DFT results

With r²SCAN+rVV10, we obtain for t-PbZr0.5Ti0.5O3(001) (space group P4mm) between Ni-terminated NiAl(001) electrodes in short circuit (16 cation planes thick, ending in (Zr,Ti)O2 below and PbO above, ordered alloy, CsCl-type NiAl strained to fit the film, abrupt single-domain model, polarized toward the top interface, at the interface that the polarization points away from) (remark: not checked against measurements) a number of contacts from film O to electrode Ni, normalized by interface area of 12.6 per nm², a d_min(O_film–Ni_electrode) of 1.87 Å, an average O–Ni contact length (O in the film, Ni in the electrode) of 1.87 Å, a number of contacts from film Zr to electrode Ni, normalized by interface area of 12.6 per nm², a d_min(Zr_film–Ni_electrode) of 2.95 Å and an average Zr–Ni contact length (Zr in the film, Ni in the electrode) of 2.98 Å.